We ran optB86b-vdW on a 5-layer stack of BN in Ab Ca Ac Ca Ac stacking (registry given bottom first, anions in caps) (remark: not checked against measurements) and found that its fixed lattice constant (a = a_monolayer) is 2.510 angstrom, its interlayer binding energy per interface is 25.43 meV Å⁻², its Δφ (electrostatic potential in vacuum, above minus below) is -143.3 mV and its P_2D (out of plane, positive upward) is -1.269 pC/m. When an O atom (bonded to 3 In and 1 Zn; 3.22 Å from the defect) at an O vacancy (charge 0; the missing O was bonded to 3 In and 1 Zn; nearest metals Zn at 1.7 Å, In at 2.1 Å, In at 2.1 Å, In at 2.6 Å and In at 3.5 Å) in amorphous multicomponent oxide with In, Ga and Zn cations in a mole ratio of 2:1:1 is calculated with HSE06 on r²SCAN geometries (remark: such values missed their lab check; a learned potential made the glass), the nuclear quadrupole coupling constant C_Q of ¹⁷O is 2.75 MHz. When w-ZnO:Ca with Ca at 25% of cation sites ((0001) film, biaxial strain ε = 0%, one Zn36Ca12O48 quasirandom cell, no domain walls) is calculated with DFT-LDA (remark: the same calculation in r2SCAN+rVV10 missed its lab check), the d33,eff of a clamped film along the film normal is 12.85 pm/V. We ran HSE on Mg on Al's site in alpha-Al2O3 [R-3c] (charge 0, spin 1/2, about C1 symmetry) and found that its spin population summed over all Al atoms is -0.02 electrons, its spin population summed over all Mg atoms is 0.00 electrons and its spin population summed over all O atoms is 1.02 electrons.